When Rb$_4$CdAs$_2$ (R$\bar{3}$m) (lattice fixed to that of K$_4$CdAs$_2$) is calculated with DFT (PBEsol), the hole mass (harmonic mean over directions) is 1.469 m_e, the shear modulus (Hill average) is 7.48 GPa, the Young's modulus (Hill average) is 20.17 GPa, the elastic constant C11 is 34.63 GPa and the elastic constant C12 is 17.02 GPa.
We ran r²SCAN+D3(BJ) on rhombohedral Bi$_2$Te$_3$ and found that its hole mass (harmonic mean over directions) is 0.165 m_e. In experiments on it, the hole mass is 0.21 m_e (300 K).
When C$_6$H$_4$INO (P2$_1$) is calculated with r²SCAN+D3(BJ) (remark: doubtful), the hole mass (harmonic mean over directions) is 4.023 m_e.
When Rb$_2$CaCl$_2$Br$_2$ (I4/mmm) is calculated with DFT (PBEsol), the hole mass (harmonic mean over directions) is 2.086 m_e, the shear modulus (Hill average) is 8.80 GPa, the Young's modulus (Hill average) is 22.84 GPa, the elastic constant C11 is 45.55 GPa and the elastic constant C12 is 6.81 GPa.